First-principles data

Q: What does DFT-PBEsol give for a neutral selenium vacancy (VSe) (site 2 of 2) in PdNi3Se6 (space group No. 146) (calculated in a cell of 30 atoms)?
A: The density of states within about 0.4 eV of the Fermi level is 0.605 states/eV per atom.

Q: What does DFT (r2SCAN) give for an iron-for-ruthenium substitution (FeRu) in La3Ru (space group No. 62) (1-in-8 replacement)?
A: The density of states within about 0.4 eV of the Fermi level is 1.050 states/eV per atom.

Task: estimate the r2SCAN+rVV10 result for VAu6Ag (space group No. 123).
Answer: density of states within about 0.4 eV of the Fermi level 0.617 states/eV per atom and largest spin moment on one atom 2.755 μB

Task: estimate the hybrid DFT (HSE06) result for TaNiSi (space group No. 189).
Answer: density of states within about 0.4 eV of the Fermi level 0.438 states/eV per atom